Relaxed structures from a DFT study of Mo on Si's site at the C core of the basal 30° Shockley partial in SiC (P63mc)

They can include metastable forms and reference structures, such as a clean host or a free molecule. Learned potentials proposed many of the starting structures, and made any amorphous part.

The defect in the dipole's cell (C448MoSi447), relaxed in r2SCAN:
896
Lattice="19.1785 -20.1684 -0.681 18.2296 20.1684 0.7312 0 0 12.3107" pbc="T T T"
Si 20.82 -2.201 0.132
C 15.381 -0.334 0.071
Mo 11.816 0.323 0.119
C 17.268 -17.958 0.192
Si 20.834 -17.333 0.196
C 20.885 -15.442 0.25
C 20.899 -5.354 0.242
Si 19.107 -4.731 0.229
C 19.054 -2.836 0.157
C 24.433 -2.8 0.184
Si 15.483 -2.229 0.189
Si 26.21 -2.137 0.196
C 15.551 -15.436 0.286
Si 19.111 -14.81 0.26
C 19.14 -12.915 0.291
C 24.496 -12.921 0.315
Si 15.584 -12.291 0.324
Si 20.924 -12.29 0.292
C 15.593 -10.406 0.324
C 20.932 -10.398 0.302
Si 17.369 -9.775 0.302
Si 22.713 -9.761 0.323
C 17.363 -7.882 0.284
C 22.707 -7.86 0.317
Si 15.583 -7.266 0.299
Si 20.919 -7.245 0.283
C 15.562 -5.38 0.271
Si 13.78 -4.766 0.313
Si 24.474 -4.696 0.278
C 13.73 -2.873 0.275
C 13.805 -12.906 0.364
Si 26.284 -12.301 0.36
C 10.257 -10.392 0.428
C 26.286 -10.398 0.384
Si 12.037 -9.777 0.376
C 12.034 -7.894 0.357
Si 10.255 -7.283 0.416
Si 26.285 -7.21 0.392
C 10.253 -5.407 0.425
C 26.281 -5.298 0.358
Si 10.248 -2.365 0.432
Si 28.069 -9.764 0.45
C 28.067 -7.853 0.476
Si 8.477 -4.789 0.506
Si 29.895 -4.698 0.543
C 10.235 -0.518 0.453
C 31.673 -5.349 0.596
C 8.481 -2.911 0.563
C 29.94 -2.801 0.603
C 3.226 -2.842 0.668
Si 5.008 -2.218 0.653
Si 31.753 -2.191 0.69
C 5.092 -0.323 0.746
Si 8.6 0.279 0.732
C 31.879 -0.297 0.837
Si 3.334 0.312 0.775
Si 35.419 0.321 0.839
Si 30.141 0.344 0.91
C 3.425 2.203 0.875
Si 7.026 2.807 0.945
C 8.819 2.146 1.002
C 30.201 2.241 1.025
Si 33.738 2.844 0.962
C 7.078 4.699 0.998
Si 5.293 5.346 0.966
Si 28.479 2.971 1.142
Si 10.686 5.306 1.12
Si 32.016 5.373 1.07
C 10.687 7.217 1.122
C 28.489 4.826 1.163
Si 26.709 5.42 1.24
C 26.708 7.297 1.232
Si 12.471 7.858 1.203
Si 28.487 7.903 1.173
C 12.464 9.756 1.214
Si 24.927 10.401 1.228
C 24.93 12.282 1.224
Si 12.473 12.925 1.247
C 24.998 2.252 1.314
C 12.495 4.698 1.254
C 23.182 4.753 1.321
Si 16.077 5.35 1.322
Si 21.405 5.373 1.34
C 16.052 7.246 1.28
C 21.384 7.265 1.308
Si 17.828 7.877 1.302
Si 23.154 7.898 1.284
C 17.818 9.766 1.291
C 23.15 9.777 1.266
Si 14.248 10.392 1.26
Si 19.597 10.4 1.292
C 14.253 12.292 1.281
C 19.604 12.293 1.301
Si 17.828 12.916 1.309
Si 23.161 12.912 1.271
C 17.853 14.805 1.34
C 23.178 14.795 1.302
Si 16.082 15.439 1.339
Si 21.414 15.434 1.339
Si 25.075 0.353 1.436
C 14.338 2.183 1.416
C 19.706 2.215 1.424
Si 12.531 2.81 1.369
Si 17.918 2.836 1.422
Si 23.224 2.865 1.37
C 17.865 4.725 1.354
C 16.132 17.334 1.401
Si 17.923 17.964 1.419
C 23.345 -0.297 1.524
Si 19.808 0.319 1.53
C 18 19.859 1.498
C 18.058 -0.324 1.567
Si 14.491 0.285 1.616
C 19.929 -17.959 1.721
Si 18.165 -17.33 1.739
C 16.394 -2.851 1.728
C 21.732 -2.823 1.693
Si 18.151 -2.214 1.682
Si 23.503 -2.181 1.688
C 18.213 -15.44 1.794
Si 16.445 -14.807 1.824
Si 21.787 -14.813 1.799
C 21.816 -12.914 1.829
Si 18.251 -12.292 1.834
C 18.26 -10.404 1.839
Si 20.039 -9.769 1.838
C 14.7 -7.89 1.848
C 20.032 -7.873 1.824
Si 18.249 -7.256 1.816
C 18.228 -5.367 1.779
C 23.583 -5.334 1.819
Si 16.443 -4.746 1.792
Si 21.784 -4.718 1.774
C 27.207 -2.72 1.816
Si 12.849 -2.289 1.845
C 12.761 -0.416 1.804
C 16.47 -12.915 1.854
Si 12.923 -12.278 1.914
Si 23.603 -12.291 1.852
C 12.928 -10.401 1.906
C 23.609 -10.394 1.869
Si 14.704 -9.778 1.867
Si 25.392 -9.757 1.914
C 25.388 -7.846 1.92
Si 12.919 -7.281 1.886
Si 23.598 -7.229 1.861
C 12.907 -5.401 1.873
Si 27.192 -4.653 1.903
Si 9.365 -9.776 1.975
C 9.363 -7.9 1.962
Si 7.59 -7.278 2.026
Si 28.965 -7.222 2.033
Si 11.127 -4.794 1.963
C 11.097 -2.9 1.993
C 7.596 -5.404 2.053
C 28.976 -5.317 2.051
Si 5.837 -4.75 2.112
Si 7.649 -2.254 2.142
Si 29.052 -2.159 2.144
Si 32.582 -4.721 2.159
C 5.869 -2.857 2.175
C 32.632 -2.825 2.228
Si 2.351 -2.207 2.218
Si 34.431 -2.201 2.267
C 7.752 -0.357 2.266
C 2.423 -0.312 2.294
Si 0.668 0.318 2.316
Si 5.987 0.295 2.309
Si 27.635 0.55 2.347
C 34.518 -0.306 2.366
Si 32.761 0.329 2.402
Si 4.332 2.826 2.435
C 29.273 -0.293 2.455
C 6.109 2.185 2.453
C 32.843 2.218 2.496
C 4.387 4.719 2.49
Si 9.767 2.734 2.625
Si 31.091 2.86 2.566
C 9.788 4.65 2.626
C 31.124 4.749 2.614
Si 7.993 5.315 2.561
C 8.005 7.226 2.584
C 27.619 2.368 2.705
Si 29.369 5.417 2.694
C 29.376 7.293 2.703
Si 9.79 7.854 2.652
C 9.786 9.758 2.678
Si 11.568 10.396 2.744
Si 25.852 2.918 2.824
C 25.827 4.79 2.797
Si 13.397 5.336 2.798
Si 24.054 5.397 2.844
C 13.375 7.235 2.757
C 18.721 7.255 2.847
C 24.043 7.282 2.82
Si 15.155 7.869 2.807
Si 20.494 7.885 2.844
Si 25.817 7.903 2.777
C 15.144 9.76 2.805
C 20.486 9.771 2.829
C 25.815 9.777 2.759
Si 16.926 10.396 2.828
Si 22.263 10.404 2.81
C 11.569 12.302 2.771
C 16.932 12.292 2.842
C 22.269 12.292 2.812
Si 15.153 12.917 2.83
Si 20.497 12.916 2.84
C 11.601 2.12 2.881
C 22.357 2.23 2.928
Si 15.243 2.823 2.947
Si 20.579 2.848 2.949
C 15.191 4.713 2.861
C 20.528 4.736 2.89
Si 18.747 5.361 2.886
C 15.178 14.808 2.862
C 20.518 14.803 2.872
Si 18.751 15.437 2.889
C 18.796 17.331 2.947
C 26.054 -0.247 2.99
Si 22.449 0.335 3.043
C 17.042 2.204 2.971
C 15.436 -0.343 3.141
C 20.703 -0.312 3.088
Si 17.17 0.308 3.091
C 19.055 -2.836 3.235
Si 20.818 -2.2 3.21
C 17.267 -17.957 3.269
Si 20.83 -17.332 3.274
C 20.883 -15.441 3.328
Si 19.11 -14.809 3.338
C 15.574 -5.389 3.348
C 20.899 -5.354 3.32
Si 19.108 -4.732 3.307
C 24.449 -2.787 3.261
Si 15.508 -2.235 3.264
Si 26.237 -2.117 3.28
Si 11.796 0.229 3.319
C 15.551 -15.436 3.363
C 13.806 -12.907 3.442
C 19.139 -12.914 3.369
C 24.497 -12.921 3.392
Si 15.585 -12.292 3.401
Si 20.923 -12.289 3.369
C 15.594 -10.409 3.4
C 20.932 -10.398 3.38
Si 17.371 -9.777 3.379
Si 22.713 -9.762 3.401
C 12.035 -7.902 3.436
C 17.367 -7.885 3.361
C 22.706 -7.862 3.395
Si 15.589 -7.272 3.377
Si 20.92 -7.245 3.362
C 26.283 -5.298 3.434
Si 13.795 -4.783 3.394
Si 24.48 -4.689 3.355
C 13.769 -2.899 3.354
C 10.256 -10.394 3.506
C 26.287 -10.401 3.461
Si 12.037 -9.782 3.453
Si 28.069 -9.765 3.527
Si 10.252 -7.299 3.491
Si 26.285 -7.209 3.468
C 10.247 -5.434 3.501
C 28.067 -7.853 3.553
Si 8.478 -4.795 3.592
Si 29.894 -4.699 3.626
Si 10.235 -2.334 3.611
C 31.673 -5.35 3.675
C 8.475 -2.919 3.658
C 3.216 -2.844 3.743
C 29.936 -2.803 3.693
Si 4.994 -2.22 3.731
Si 31.748 -2.187 3.775
C 5.06 -0.324 3.815
Si 3.315 0.314 3.846
C 31.859 -0.293 3.933
Si 8.583 0.259 3.879
Si 35.42 0.321 3.915
Si 30.102 0.352 4.005
C 3.419 2.205 3.953
Si 7.028 2.804 4.03
Si 33.738 2.845 4.039
Si 5.295 5.345 4.045
C 8.808 2.139 4.093
C 30.204 2.24 4.109
C 7.078 4.698 4.077
Si 32.017 5.372 4.147
Si 7.109 7.863 4.119
C 10.219 -0.517 4.164
Si 28.474 2.927 4.229
C 28.485 4.802 4.245
Si 10.697 5.299 4.196
C 10.69 7.214 4.199
C 12.502 4.685 4.32
Si 26.711 5.414 4.318
C 26.708 7.293 4.31
Si 12.472 7.857 4.28
Si 28.486 7.904 4.251
C 12.464 9.756 4.291
C 23.149 9.776 4.343
Si 14.249 10.392 4.337
Si 24.927 10.399 4.306
C 24.929 12.28 4.303
Si 12.472 12.925 4.325
Si 23.159 12.909 4.348
C 24.998 2.261 4.389
Si 12.54 2.79 4.417
Si 23.225 2.866 4.445
C 17.866 4.725 4.432
C 23.181 4.754 4.398
Si 16.079 5.35 4.4
Si 21.405 5.373 4.418
C 16.053 7.246 4.357
C 21.383 7.265 4.385
Si 17.829 7.877 4.379
Si 23.154 7.897 4.361
C 17.818 9.766 4.369
Si 19.597 10.4 4.37
C 14.253 12.292 4.359
C 19.604 12.293 4.378
Si 17.829 12.916 4.386
C 17.853 14.805 4.418
C 23.174 14.792 4.379
Si 16.082 15.439 4.417
Si 21.41 15.432 4.416
Si 25.114 0.37 4.497
C 14.362 2.186 4.487
C 19.709 2.215 4.503
Si 17.921 2.836 4.501
C 16.132 17.333 4.478
Si 17.921 17.964 4.496
C 23.364 -0.288 4.586
Si 19.81 0.32 4.612
C 17.999 19.859 4.573
C 18.062 -0.322 4.653
Si 14.551 0.29 4.66
C 19.926 -17.959 4.799
Si 18.163 -17.33 4.818
C 16.402 -2.851 4.811
C 21.736 -2.82 4.769
Si 18.156 -2.212 4.763
Si 23.507 -2.174 4.761
C 12.863 -0.378 4.757
C 18.212 -15.44 4.872
Si 16.444 -14.807 4.902
Si 21.786 -14.81 4.877
C 16.469 -12.915 4.933
C 21.815 -12.913 4.907
Si 18.25 -12.292 4.913
Si 23.604 -12.292 4.929
C 18.26 -10.404 4.918
C 23.609 -10.395 4.947
Si 14.709 -9.784 4.945
Si 20.039 -9.769 4.916
C 14.709 -7.902 4.925
C 20.033 -7.874 4.902
Si 18.25 -7.257 4.894
Si 23.598 -7.229 4.937
C 12.932 -5.435 4.949
C 18.23 -5.368 4.858
C 23.584 -5.334 4.893
Si 16.447 -4.746 4.872
Si 21.786 -4.717 4.851
C 27.198 -2.73 4.897
Si 12.883 -2.279 4.888
Si 12.924 -12.279 4.991
C 12.93 -10.403 4.985
Si 25.393 -9.758 4.991
C 9.362 -7.902 5.042
C 25.389 -7.845 4.997
Si 12.932 -7.299 4.964
Si 11.158 -4.85 5.023
Si 27.189 -4.656 4.981
C 11.175 -3.02 5.026
Si 9.364 -9.778 5.054
Si 7.589 -7.279 5.105
Si 28.965 -7.223 5.111
C 7.591 -5.406 5.132
C 28.974 -5.32 5.129
Si 5.83 -4.755 5.189
Si 32.584 -4.723 5.236
Si 7.606 -2.248 5.216
Si 29.023 -2.147 5.223
C 5.843 -2.868 5.251
C 32.637 -2.828 5.303
Si 2.347 -2.208 5.297
Si 34.434 -2.201 5.344
C 7.616 -0.357 5.33
C 2.418 -0.312 5.373
C 34.527 -0.306 5.441
Si 0.664 0.318 5.395
Si 5.925 0.301 5.386
C 29.162 -0.263 5.515
Si 32.773 0.33 5.471
C 6.095 2.189 5.531
Si 4.327 2.832 5.514
C 32.847 2.22 5.573
Si 31.095 2.862 5.64
C 4.384 4.722 5.567
Si 8 5.311 5.638
Si 9.795 2.734 5.691
C 9.796 4.652 5.701
C 31.125 4.75 5.691
C 8.007 7.224 5.662
Si 9.791 7.853 5.728
C 27.59 2.372 5.778
Si 29.371 5.419 5.764
C 13.375 7.233 5.832
C 29.376 7.294 5.778
C 9.786 9.758 5.755
C 25.814 9.776 5.837
Si 11.568 10.396 5.821
C 11.569 12.302 5.849
C 10.253 -0.525 5.919
C 11.642 2.15 5.943
Si 25.837 2.928 5.899
C 15.192 4.715 5.94
C 25.821 4.797 5.877
Si 13.396 5.332 5.869
Si 24.05 5.4 5.922
C 18.721 7.255 5.925
C 24.04 7.283 5.898
Si 15.154 7.868 5.884
Si 20.494 7.885 5.922
Si 25.816 7.902 5.854
C 15.144 9.76 5.882
C 20.486 9.771 5.907
Si 16.926 10.395 5.905
Si 22.263 10.403 5.888
C 16.932 12.291 5.92
C 22.268 12.291 5.891
Si 15.154 12.916 5.908
Si 20.496 12.916 5.918
C 15.18 14.807 5.94
C 25.948 -0.285 6.046
C 22.361 2.23 6.006
Si 15.245 2.825 6.02
Si 20.581 2.847 6.028
C 20.529 4.736 5.969
Si 18.747 5.361 5.964
C 20.517 14.802 5.95
Si 18.749 15.437 5.967
C 18.793 17.331 6.025
Si 22.461 0.336 6.114
Si 27.59 0.554 6.141
C 17.043 2.206 6.05
C 15.429 -0.335 6.226
C 20.712 -0.311 6.167
Si 11.882 0.256 6.195
Si 17.166 0.31 6.177
C 17.267 -17.957 6.348
C 19.057 -2.835 6.316
C 24.433 -2.799 6.34
Si 15.507 -2.226 6.343
Si 20.822 -2.2 6.289
Si 20.828 -17.33 6.352
C 15.55 -15.436 6.442
C 20.882 -15.44 6.405
Si 19.11 -14.809 6.416
C 19.139 -12.914 6.447
Si 20.923 -12.289 6.447
C 17.367 -7.884 6.44
Si 20.92 -7.245 6.439
C 15.573 -5.384 6.427
C 20.9 -5.354 6.398
Si 19.11 -4.731 6.385
Si 24.474 -4.695 6.433
C 13.766 -2.879 6.426
Si 26.209 -2.137 6.352
C 13.805 -12.907 6.521
C 24.5 -12.925 6.469
Si 15.584 -12.292 6.481
C 15.594 -10.409 6.481
C 20.932 -10.398 6.458
C 26.287 -10.401 6.538
Si 12.037 -9.782 6.532
Si 17.371 -9.776 6.458
Si 22.713 -9.762 6.479
C 12.035 -7.904 6.513
C 22.707 -7.86 6.473
Si 15.588 -7.269 6.455
Si 26.285 -7.209 6.546
C 26.281 -5.298 6.513
Si 13.793 -4.771 6.467
Si 10.265 -2.331 6.507
C 10.256 -10.395 6.584
Si 28.069 -9.765 6.604
C 28.066 -7.853 6.631
Si 10.252 -7.297 6.572
C 10.25 -5.433 6.574
Si 8.484 -4.784 6.659
Si 29.896 -4.698 6.698
C 8.492 -2.905 6.705
C 31.673 -5.349 6.752
C 3.212 -2.845 6.823
C 29.94 -2.801 6.759
Si 4.988 -2.219 6.811
Si 31.754 -2.191 6.845
Si 8.675 0.226 6.806
C 5.04 -0.325 6.902
Si 3.306 0.315 6.932
C 31.879 -0.297 6.992
Si 35.419 0.321 6.996
C 3.415 2.206 7.031
Si 30.142 0.344 7.065
Si 7.046 2.784 7.098
Si 33.737 2.844 7.118
Si 5.3 5.339 7.12
C 8.846 2.112 7.151
C 30.201 2.242 7.181
C 7.088 4.686 7.152
Si 32.016 5.372 7.225
Si 7.109 7.863 7.195
Si 28.479 2.971 7.297
C 28.489 4.826 7.319
Si 10.697 5.303 7.272
C 10.69 7.218 7.276
Si 28.487 7.901 7.329
C 12.502 4.697 7.399
Si 26.709 5.419 7.396
C 16.052 7.247 7.435
C 26.707 7.296 7.388
Si 12.472 7.858 7.355
Si 23.154 7.897 7.44
C 12.464 9.757 7.368
C 17.818 9.766 7.447
C 23.149 9.776 7.422
Si 14.249 10.392 7.415
Si 19.597 10.4 7.448
Si 24.926 10.399 7.385
C 14.254 12.292 7.436
C 24.929 12.28 7.382
Si 12.473 12.925 7.402
Si 23.159 12.909 7.427
C 24.998 2.252 7.471
Si 12.538 2.804 7.481
Si 23.224 2.865 7.526
C 17.865 4.726 7.511
C 23.182 4.753 7.477
Si 16.078 5.351 7.477
Si 21.404 5.373 7.497
C 21.383 7.265 7.464
Si 17.828 7.877 7.457
C 19.604 12.293 7.456
Si 17.828 12.916 7.464
C 17.853 14.805 7.497
C 23.173 14.79 7.459
Si 16.082 15.439 7.495
Si 21.409 15.432 7.495
Si 25.075 0.353 7.593
C 14.353 2.192 7.563
C 19.707 2.215 7.582
Si 17.919 2.837 7.579
C 16.131 17.334 7.557
Si 17.921 17.964 7.576
C 18.061 -0.322 7.732
C 23.345 -0.297 7.682
Si 14.492 0.296 7.724
Si 19.81 0.32 7.691
C 17.999 19.859 7.656
Si 18.153 -2.212 7.843
Si 23.503 -2.181 7.844
C 12.753 -0.358 7.788
C 19.928 -17.959 7.878
Si 18.164 -17.329 7.896
C 18.213 -15.44 7.95
C 18.229 -5.367 7.936
Si 16.445 -4.744 7.949
Si 21.784 -4.718 7.931
C 16.397 -2.848 7.891
C 21.733 -2.823 7.851
Si 12.847 -2.25 7.946
Si 16.445 -14.807 7.98
Si 21.788 -14.813 7.953
C 16.47 -12.915 8.011
C 21.816 -12.914 7.984
Si 18.251 -12.291 7.991
Si 23.604 -12.292 8.005
C 18.26 -10.404 7.996
C 23.609 -10.395 8.024
Si 14.705 -9.779 8.023
Si 20.039 -9.769 7.994
C 14.702 -7.892 8.002
C 20.032 -7.873 7.98
Si 12.922 -7.281 8.038
Si 18.25 -7.256 7.972
Si 23.598 -7.229 8.016
C 12.913 -5.405 8.02
C 23.583 -5.334 7.974
C 27.207 -2.72 7.971
Si 12.923 -12.278 8.07
C 12.929 -10.402 8.063
Si 9.364 -9.776 8.133
Si 25.392 -9.757 8.068
C 9.363 -7.901 8.121
C 25.388 -7.846 8.074
Si 11.137 -4.789 8.083
Si 27.192 -4.653 8.058
C 11.119 -2.912 8.065
Si 7.59 -7.274 8.18
Si 28.966 -7.222 8.188
C 7.597 -5.4 8.204
C 28.976 -5.317 8.206
Si 5.837 -4.749 8.263
Si 32.582 -4.721 8.315
C 5.864 -2.86 8.32
Si 7.644 -2.242 8.278
Si 29.052 -2.159 8.299
C 32.632 -2.825 8.383
Si 2.349 -2.208 8.377
Si 34.431 -2.201 8.423
C 7.714 -0.355 8.352
Si 5.979 0.293 8.431
C 2.419 -0.312 8.459
C 34.519 -0.306 8.523
Si 0.666 0.319 8.477
Si 27.635 0.55 8.503
C 29.274 -0.293 8.61
Si 32.761 0.329 8.558
C 6.109 2.183 8.601
Si 4.336 2.826 8.586
C 4.387 4.719 8.643
C 32.843 2.218 8.652
Si 31.091 2.86 8.722
Si 7.998 5.313 8.712
C 8.005 7.227 8.739
Si 9.785 2.733 8.759
C 9.791 4.655 8.775
C 31.124 4.749 8.77
Si 9.79 7.856 8.805
C 9.786 9.76 8.833
C 27.619 2.368 8.86
Si 13.396 5.343 8.942
Si 29.369 5.417 8.85
C 13.375 7.24 8.91
C 29.376 7.293 8.86
Si 25.817 7.903 8.933
C 25.815 9.776 8.915
Si 11.569 10.396 8.898
C 11.57 12.303 8.926
C 11.627 2.173 9.011
Si 25.852 2.918 8.98
C 15.189 4.715 9.018
C 20.527 4.736 9.047
C 25.827 4.791 8.953
Si 18.746 5.361 9.042
Si 24.054 5.397 9
C 18.721 7.255 9.003
C 24.043 7.282 8.976
Si 15.155 7.87 8.962
Si 20.494 7.885 9
C 15.145 9.762 8.96
C 20.486 9.771 8.985
Si 16.926 10.396 8.983
Si 22.263 10.404 8.966
C 16.932 12.292 8.998
C 22.268 12.292 8.969
Si 15.153 12.917 8.986
Si 20.496 12.916 8.997
C 15.178 14.808 9.018
C 20.518 14.802 9.029
Si 18.75 15.437 9.046
C 26.055 -0.247 9.146
C 17.035 2.205 9.129
C 22.356 2.23 9.085
Si 15.238 2.825 9.095
Si 20.577 2.848 9.106
C 18.795 17.33 9.104
C 20.702 -0.312 9.248
Si 11.763 0.284 9.235
Si 17.149 0.309 9.248
Si 22.448 0.335 9.201
C 15.395 -0.335 9.29
C 17.267 -17.957 9.425
Si 20.834 -17.333 9.429
C 19.053 -2.835 9.395
C 24.45 -2.787 9.416
Si 15.489 -2.227 9.417
Si 20.817 -2.2 9.369
Si 26.237 -2.117 9.435
C 15.551 -15.436 9.518
C 20.885 -15.442 9.482
Si 19.111 -14.81 9.493
C 19.14 -12.915 9.524
C 24.497 -12.921 9.547
Si 20.924 -12.29 9.525
C 20.932 -10.398 9.536
Si 17.369 -9.774 9.535
C 17.364 -7.882 9.517
Si 15.584 -7.266 9.532
Si 20.919 -7.245 9.517
C 15.565 -5.38 9.503
C 20.898 -5.354 9.477
Si 13.783 -4.766 9.538
Si 19.107 -4.731 9.464
Si 24.48 -4.689 9.51
C 13.74 -2.873 9.492
C 10.216 -0.486 9.482
C 13.806 -12.906 9.598
Si 15.585 -12.291 9.558
Si 26.285 -12.301 9.59
C 15.593 -10.406 9.557
C 26.286 -10.398 9.616
Si 12.036 -9.777 9.609
Si 22.713 -9.762 9.556
C 12.034 -7.895 9.59
C 22.706 -7.862 9.55
Si 10.255 -7.283 9.643
Si 26.285 -7.209 9.623
C 10.253 -5.411 9.643
C 26.283 -5.298 9.589
Si 10.237 -2.273 9.62
C 10.257 -10.391 9.662
Si 28.069 -9.764 9.682
C 28.067 -7.853 9.708
Si 8.482 -4.776 9.735
C 31.673 -5.349 9.83
Si 29.894 -4.699 9.781
C 8.483 -2.905 9.788
C 29.936 -2.803 9.849
C 3.224 -2.842 9.899
Si 5.007 -2.219 9.882
Si 31.748 -2.187 9.93
Si 8.659 0.253 9.923
C 5.088 -0.324 9.97
Si 3.332 0.312 10.004
C 31.859 -0.294 10.089
Si 35.421 0.321 10.073
C 3.425 2.203 10.107
Si 30.102 0.352 10.161
C 8.821 2.144 10.229
Si 7.036 2.8 10.171
Si 33.738 2.845 10.194
C 7.078 4.698 10.228
Si 5.295 5.344 10.197
C 30.204 2.24 10.265
Si 10.689 5.311 10.345
Si 32.017 5.373 10.303
Si 28.474 2.927 10.384
C 28.485 4.802 10.4
C 10.687 7.222 10.353
Si 12.471 7.858 10.434
Si 28.487 7.905 10.406
C 12.464 9.757 10.447
C 24.998 2.261 10.544
Si 12.531 2.831 10.531
C 12.499 4.712 10.472
Si 26.712 5.415 10.474
C 16.051 7.246 10.514
C 21.384 7.265 10.541
C 26.709 7.294 10.465
Si 17.828 7.877 10.535
Si 23.154 7.898 10.517
C 17.818 9.766 10.524
C 23.15 9.777 10.499
Si 14.249 10.393 10.493
Si 19.597 10.4 10.526
Si 24.927 10.401 10.461
C 14.253 12.292 10.514
C 19.604 12.293 10.534
C 24.93 12.283 10.458
Si 12.472 12.925 10.48
Si 17.829 12.916 10.542
Si 23.161 12.912 10.504
C 23.177 14.795 10.535
C 14.337 2.193 10.643
Si 23.225 2.866 10.601
C 17.863 4.725 10.589
C 23.182 4.754 10.554
Si 16.075 5.35 10.556
Si 21.405 5.374 10.573
C 17.853 14.805 10.575
Si 16.082 15.439 10.573
Si 21.413 15.434 10.571
C 16.133 17.334 10.634
C 23.365 -0.289 10.741
Si 25.114 0.37 10.653
C 19.703 2.215 10.66
Si 17.915 2.835 10.657
Si 17.923 17.964 10.653
C 18.001 19.859 10.734
C 18.043 -0.322 10.808
Si 14.499 0.3 10.807
Si 19.799 0.319 10.768
C 21.736 -2.82 10.924
Si 18.144 -2.212 10.919
Si 23.508 -2.174 10.916
C 12.766 -0.4 10.862
C 19.931 -17.96 10.955
Si 18.166 -17.331 10.973
C 18.214 -15.441 11.027
Si 21.787 -14.812 11.031
Si 18.247 -7.255 11.05
C 18.224 -5.366 11.014
C 23.584 -5.334 11.048
Si 16.438 -4.742 11.026
Si 21.786 -4.717 11.007
C 16.383 -2.846 10.966
Si 12.834 -2.291 11.034
Si 16.445 -14.807 11.058
C 16.47 -12.914 11.088
C 21.816 -12.914 11.062
Si 12.924 -12.276 11.147
Si 18.251 -12.291 11.068
Si 23.603 -12.291 11.084
C 12.928 -10.399 11.14
C 18.26 -10.403 11.073
C 23.609 -10.394 11.102
Si 14.705 -9.777 11.1
Si 20.038 -9.769 11.071
Si 25.392 -9.756 11.146
C 14.701 -7.891 11.08
C 20.03 -7.872 11.058
Si 12.922 -7.28 11.116
Si 23.598 -7.229 11.092
C 12.912 -5.404 11.1
Si 27.189 -4.657 11.137
C 27.198 -2.731 11.052
Si 9.366 -9.77 11.209
C 9.367 -7.89 11.197
C 25.389 -7.845 11.152
Si 11.133 -4.799 11.168
C 11.105 -2.935 11.166
Si 7.591 -7.274 11.257
Si 28.965 -7.223 11.266
C 7.598 -5.4 11.282
C 28.974 -5.32 11.285
Si 5.838 -4.748 11.342
Si 32.583 -4.723 11.392
C 5.868 -2.858 11.404
Si 7.644 -2.244 11.356
Si 29.023 -2.148 11.378
C 32.637 -2.828 11.459
Si 2.356 -2.207 11.453
Si 34.434 -2.201 11.499
C 2.434 -0.312 11.532
C 7.728 -0.349 11.466
Si 5.987 0.297 11.525
C 34.526 -0.306 11.597
Si 0.673 0.318 11.553
Si 32.773 0.33 11.627
C 29.161 -0.263 11.671
C 6.11 2.188 11.681
C 32.847 2.22 11.729
Si 4.335 2.827 11.665
C 4.387 4.72 11.721
Si 9.733 2.778 11.827
Si 31.095 2.862 11.796
C 31.125 4.75 11.847
Si 7.984 5.329 11.789
C 8 7.235 11.817
C 27.59 2.372 11.933
C 9.773 4.68 11.854
Si 29.371 5.42 11.919
C 29.377 7.295 11.933
Si 9.788 7.856 11.884
C 9.786 9.76 11.911
C 25.821 4.798 12.032
Si 13.392 5.335 12.026
C 13.373 7.234 11.991
Si 15.153 7.868 12.041
Si 25.818 7.905 12.009
C 15.143 9.76 12.038
C 25.817 9.779 11.992
Si 11.568 10.396 11.977
Si 22.263 10.404 12.043
C 11.569 12.302 12.004
C 22.269 12.293 12.046
C 11.583 2.286 12.081
Si 25.837 2.929 12.054
C 15.185 4.712 12.097
C 20.528 4.736 12.124
Si 18.747 5.361 12.119
Si 24.051 5.401 12.077
C 18.721 7.255 12.08
C 24.042 7.285 12.053
Si 20.494 7.886 12.078
C 20.487 9.771 12.063
Si 16.926 10.395 12.061
C 16.932 12.291 12.076
Si 15.154 12.916 12.063
Si 20.497 12.917 12.074
C 15.179 14.807 12.095
C 20.52 14.804 12.106
Si 18.752 15.438 12.123
C 25.949 -0.285 12.201
C 17.03 2.204 12.208
C 22.36 2.23 12.161
Si 15.232 2.823 12.178
Si 20.579 2.847 12.182
C 18.799 17.332 12.181
C 20.709 -0.312 12.318
Si 17.141 0.308 12.331
Si 22.459 0.335 12.268
Si 27.59 0.554 12.296
